## Sc2ZnGeO6 (space group R3, #146), applied [11-20]–[1-100] shear of +3.6%
rigid-ion Morse (force field) results
E(ε) − E(0): 4.382 meV atom⁻¹
shearing stress (τ): 3.615 GPa

## ScSO (space group Cmce, #64)
DFT-PBEsol results
remark: doubtful
electron effective mass: 0.67 m_e